- delta-WN in P-6m2: GGA-PBE density of states within about 0.2 eV of the Fermi energy 0.517 states/eV per atom, ⟨v_F⟩ 7.045 10⁵ m/s
- alpha-tin in Fd-3m: PBE+D2 density of states within about 0.2 eV of the Fermi energy 0.052 states/eV per atom
- rutile NbO2 in P42/mnm: PW91 density of states within about 0.2 eV of the Fermi energy 0.524 states/eV per atom
- AuZnAl in F-43m: GGA-PBE density of states within about 0.2 eV of the Fermi energy 0.349 states/eV per atom, ⟨v_F⟩ 11.82 10⁵ m/s, modulus of rigidity (Hill average) 14.80 GPa, Hill-averaged Young's modulus 42.15 GPa, single-crystal elastic constant C11 105.0 GPa, single-crystal elastic constant C12 85.64 GPa
- Ru2Nb3N5 in R-3m: r²SCAN density of states within about 0.2 eV of the Fermi energy 0.300 states/eV per atom
- rock-salt HfC in Fm-3m, +1.5% uniaxial strain along [001]: WC density of states within about 0.2 eV of the Fermi energy 0.145 states/eV per atom
- La2MgGe3Si3 in Amm2, with the lattice vectors of La2AgGe3Si3: GGA-PBEsol density of states within about 0.2 eV of the Fermi energy 0.320 states/eV per atom
- B20 PtAl: GGA-PBE (remark: doubtful) density of states within about 0.2 eV of the Fermi energy 0.172 states/eV per atom
- K4ZnCSe in R3m: LDA (remark: doubtful) density of states within about 0.2 eV of the Fermi energy 0.101 states/eV per atom
- Cd2CrGe2 in Imm2: GGA-PBEsol density of states within about 0.2 eV of the Fermi energy 0.393 states/eV per atom, spin polarisation of the electronic states near the Fermi level 19.49 %, maximum site-projected spin moment 3.259 μ_B
- TaNiAl2 in I-4m2: rSCAN density of states within about 0.2 eV of the Fermi energy 0.716 states/eV per atom, ⟨v_F⟩ 3.389 10⁵ m/s
- Fe4Co3Pd in Im-3m: GGA-PBEsol density of states within about 0.2 eV of the Fermi energy 1.042 states/eV per atom, spin polarisation of the electronic states near the Fermi level -72.46 %, maximum site-projected spin moment 2.657 μ_B
- TaRu2Ag in Fm-3m, under 20 GPa: LDA+SOC density of states within about 0.2 eV of the Fermi energy 1.159 states/eV per atom, ⟨v_F⟩ 3.384 10⁵ m/s
- GaVGe2 in R3m, with the lattice vectors of InVGe2: GGA-PBEsol density of states within about 0.2 eV of the Fermi energy 0.568 states/eV per atom, ⟨v_F⟩ 3.731 10⁵ m/s
- L12 Ni3Fe: GGA-PBE density of states within about 0.2 eV of the Fermi energy 0.732 states/eV per atom, spin polarisation of the electronic states near the Fermi level -58.47 %, maximum site-projected spin moment 2.942 μ_B [lab value: ordered moment 2.97 μB (Cu3Au type, for Fe, ordered, neutron diffraction)]
- YLuB4C4 in P4/m: GGA-PBEsol density of states within about 0.2 eV of the Fermi energy 0.163 states/eV per atom
- SbTaSe4 in P-6m2, -1% equibiaxial strain in (0001): rev-vdW-DF2 density of states within about 0.2 eV of the Fermi energy 0.661 states/eV per atom, strain energy per atom 2.362 meV atom⁻¹, mean in-plane stress σ_∥ (positive = tensile) -1.499 GPa
- In2B2N3P in Pmm2, on the lattice of Ga2B2N3P: rev-vdW-DF2 density of states within about 0.2 eV of the Fermi energy 0.264 states/eV per atom
- K in Im-3m: r²SCAN density of states within about 0.2 eV of the Fermi energy 0.693 states/eV per atom, ⟨v_F⟩ 9.139 10⁵ m/s, modulus of rigidity (Hill average) 1.32 GPa, Hill-averaged Young's modulus 3.51 GPa, single-crystal elastic constant C11 4.06 GPa, single-crystal elastic constant C12 3.21 GPa [lab value: shear modulus 1.3 GPa (bcc), Young's modulus 3.4 GPa, C11 3.7 GPa (bcc, single crystal, 298 K), C12 3.1 GPa (bcc, 298 K)]
- GeSi2C2Sn in P3m1: LDA density of states within about 0.2 eV of the Fermi energy 0.324 states/eV per atom
- β-nickel monoaluminide: revPBE density of states within about 0.2 eV of the Fermi energy 0.435 states/eV per atom, ⟨v_F⟩ 7.125 10⁵ m/s
- TiVGe4 in F222, uniaxial [100] strain of -1.6%: GGA-PBE density of states within about 0.2 eV of the Fermi energy 0.450 states/eV per atom, strain energy per atom 2.294 meV atom⁻¹, stress along the uniaxial loading direction (positive for tension) -2.968 GPa
- D022 zirconium trialuminide: GGA-PBE density of states within about 0.2 eV of the Fermi energy 0.347 states/eV per atom, ⟨v_F⟩ 5.902 10⁵ m/s
- Hf2Ti2N3 in R3m: GGA-PBEsol density of states within about 0.2 eV of the Fermi energy 0.616 states/eV per atom, spin polarisation of the electronic states near the Fermi level 0.66 %, maximum site-projected spin moment 0.117 μ_B